Q: What does r2SCAN give for a (100)-oriented YRuZn2 surface (I4/mmm, #139) (8.0-Å-thick slab)?
A: The DOS near E_F (about ±0.2 eV) is 0.630 states/eV per atom.